Within r2SCAN+rVV10, Nb2Rb3Br9 [P6_3/mmc] is found to have an electrons per atom (filled shells, Rb 4p) of 6.0, a band centre from the valence band top (filled shells, Rb 4p) of -11.21 eV, an electrons per atom (filled shells, Nb 4d) of 3.9, an electrons per atom (filled shells, Br 4p) of 5.4 and a band centre from the valence band top (filled shells, Br 4p) of -3.43 eV.
Within DFT (r2SCAN), MnPt4Zn5 [Pmma] is found to have an electrons per atom (filled shells, Mn 3d) of 5.7, a band centre from the Fermi level (filled shells, Mn 3d) of -3.34 eV, an electrons per atom (filled shells, Pt 5d) of 9.3, a band centre from the Fermi level (filled shells, Pt 5d) of -3.40 eV, an electrons per atom (filled shells, Zn 3d) of 10 and a band centre from the Fermi level (filled shells, Zn 3d) of -7.51 eV.
double perovskite NbScCa2O6 was studied in DFT (r2SCAN), where its electrons per atom (filled shells, Sc 3d) equals 1.2, its band centre from the valence band top (filled shells, Sc 3d) equals -2.20 eV, its electrons per atom (filled shells, Nb 4d) equals 2.5, its band centre from the valence band top (filled shells, Nb 4d) equals -3.23 eV, its electrons per atom (filled shells, O 2p) equals 5.1 and its band centre from the valence band top (filled shells, O 2p) equals -1.60 eV.
RaTc2P2 [I4/mmm] was studied in DFT (r2SCAN), where its electrons per atom (filled shells, Tc 4d) equals 6.4, its band centre from the Fermi level (filled shells, Tc 4d) equals -2.37 eV, its electrons per atom (filled shells, P 3p) equals 3.8 and its band centre from the Fermi level (filled shells, P 3p) equals -3.95 eV.